Task: estimate the r2SCAN meta-GGA result for TcMnB<sub>2</sub> (technetium manganese boride) [I4<sub>1</sub>md, no. 109].
Answer: root-mean-square Fermi velocity 3.65 10⁵ m/s, plasma frequency along a 3.96 eV, plasma frequency along b 3.96 eV and plasma frequency along c 2.32 eV

Task: estimate the r2SCAN meta-GGA result for CuSi<sub>2</sub> (copper silicide) [Fm-3m, no. 225].
Answer: root-mean-square Fermi velocity 11.65 10⁵ m/s, plasma frequency along a 8.85 eV, plasma frequency along b 8.85 eV and plasma frequency along c 8.85 eV

Q: What does r2SCAN meta-GGA give for Zn<sub>4</sub>Si (zinc silicide) [P-3m1, no. 164]?
A: The root-mean-square Fermi velocity is 11.11 10⁵ m/s, the plasma frequency along a is 6.92 eV, the plasma frequency along b is 6.92 eV and the plasma frequency along c is 9.12 eV.

Q: What does r2SCAN meta-GGA give for Sc<sub>2</sub>AsSe [P4/mmm, no. 123]?
A: The root-mean-square Fermi velocity is 6.64 10⁵ m/s, the plasma frequency along a is 4.57 eV, the plasma frequency along b is 4.57 eV and the plasma frequency along c is 4.75 eV.

Task: estimate the r2SCAN meta-GGA result for Y<sub>5</sub>CN<sub>4</sub> [I4/mmm, no. 139].
Answer: root-mean-square Fermi velocity 3.84 10⁵ m/s, plasma frequency along a 2.85 eV, plasma frequency along b 2.85 eV and plasma frequency along c 1.87 eV

Q: What does r2SCAN meta-GGA give for InS<sub>2</sub> (indium sulfide) [R3m, no. 160]?
A: The root-mean-square Fermi velocity is 4.35 10⁵ m/s, the plasma frequency along a is 2.33 eV, the plasma frequency along b is 2.33 eV and the plasma frequency along c is 5.81 eV.

Task: estimate the r2SCAN meta-GGA result for TaWC2 [P-6m2].
Answer: root-mean-square Fermi velocity 4.50 10⁵ m/s, plasma frequency along a 5.15 eV, plasma frequency along b 5.15 eV and plasma frequency along c 2.95 eV

Q: What does r2SCAN meta-GGA give for TiNb [Cmmm]?
A: The root-mean-square Fermi velocity is 4.87 10⁵ m/s, the plasma frequency along a is 6.73 eV, the plasma frequency along b is 6.67 eV and the plasma frequency along c is 6.10 eV.

Task: estimate the r2SCAN meta-GGA result for intermetallic VNiPt<sub>2</sub> [Pmmn, no. 59].
Answer: root-mean-square Fermi velocity 3.30 10⁵ m/s, plasma frequency along a 3.65 eV, plasma frequency along b 4.24 eV and plasma frequency along c 2.66 eV

Task: estimate the r2SCAN meta-GGA result for PtZn4 [P213].
Answer: root-mean-square Fermi velocity 7.72 10⁵ m/s, plasma frequency along a 4.81 eV, plasma frequency along b 4.81 eV and plasma frequency along c 4.81 eV

Task: estimate the r2SCAN meta-GGA result for intermetallic Au<sub>5</sub>Zn<sub>4</sub>Al [P4/mmm, no. 123].
Answer: root-mean-square Fermi velocity 13.77 10⁵ m/s, plasma frequency along a 8.33 eV, plasma frequency along b 8.33 eV and plasma frequency along c 8.00 eV

Task: estimate the r2SCAN meta-GGA result for TiTaCS<sub>2</sub> [Pnma, no. 62].
Answer: root-mean-square Fermi velocity 6.00 10⁵ m/s, plasma frequency along a 4.80 eV, plasma frequency along b 4.42 eV and plasma frequency along c 0.71 eV

Q: What does r2SCAN meta-GGA give for HfGe (hafnium germanide) [Pnma, no. 62]?
A: The root-mean-square Fermi velocity is 5.36 10⁵ m/s, the plasma frequency along a is 2.47 eV, the plasma frequency along b is 2.72 eV and the plasma frequency along c is 2.64 eV.

Q: What does r2SCAN meta-GGA give for Ta<sub>4</sub>CN<sub>3</sub> [P-6m2, no. 187]?
A: The root-mean-square Fermi velocity is 3.77 10⁵ m/s, the plasma frequency along a is 4.35 eV, the plasma frequency along b is 4.35 eV and the plasma frequency along c is 2.84 eV.

Task: estimate the r2SCAN meta-GGA result for Ti<sub>3</sub>TaN<sub>4</sub> (titanium tantalum nitride) [Pm-3m, no. 221].
Answer: root-mean-square Fermi velocity 8.07 10⁵ m/s, plasma frequency along a 8.55 eV, plasma frequency along b 8.55 eV and plasma frequency along c 8.55 eV

Task: estimate the r2SCAN meta-GGA result for CaN4 [P4/mbm].
Answer: root-mean-square Fermi velocity 3.30 10⁵ m/s

Q: What does r2SCAN meta-GGA give for MoSi (molybdenum silicide) [P-6m2, no. 187]?
A: The root-mean-square Fermi velocity is 4.80 10⁵ m/s, the plasma frequency along a is 3.75 eV, the plasma frequency along b is 3.75 eV and the plasma frequency along c is 4.11 eV.

Q: What does r2SCAN meta-GGA give for Ta3CsTe3 [P21/m]?
A: The root-mean-square Fermi velocity is 3.03 10⁵ m/s, the plasma frequency along a is 0.75 eV, the plasma frequency along b is 3.31 eV, the plasma frequency along c is 0.78 eV and the ratio of the highest to the middle plasma frequency in r2SCAN is 4.1.

Task: estimate the r2SCAN meta-GGA result for PdSi<sub>2</sub> (palladium silicide) [Fm-3m, no. 225].
Answer: root-mean-square Fermi velocity 8.95 10⁵ m/s, plasma frequency along a 5.98 eV, plasma frequency along b 5.98 eV and plasma frequency along c 5.98 eV

Task: estimate the r2SCAN meta-GGA result for Sc4Mo3 [R-3].
Answer: root-mean-square Fermi velocity 1.65 10⁵ m/s, plasma frequency along a 1.48 eV, plasma frequency along b 1.48 eV and plasma frequency along c 1.72 eV

Q: What does r2SCAN meta-GGA give for AgTe<sub>2</sub> (silver telluride) [P-3m1, no. 164]?
A: The root-mean-square Fermi velocity is 10.10 10⁵ m/s.

Task: estimate the r2SCAN meta-GGA result for intermetallic Ti<sub>5</sub>Pb<sub>3</sub> [Cmcm, no. 63].
Answer: root-mean-square Fermi velocity 1.91 10⁵ m/s, plasma frequency along a 1.26 eV, plasma frequency along b 1.12 eV and plasma frequency along c 2.43 eV

Q: What does r2SCAN meta-GGA give for Ca4Zn2Te3 [P-3m1]?
A: The root-mean-square Fermi velocity is 4.00 10⁵ m/s, the plasma frequency along a is 2.68 eV, the plasma frequency along b is 2.68 eV and the plasma frequency along c is 0.73 eV.

Q: What does r2SCAN meta-GGA give for TaNbO<sub>3</sub>F<sub>3</sub> [R3m, no. 160]?
A: The root-mean-square Fermi velocity is 4.49 10⁵ m/s.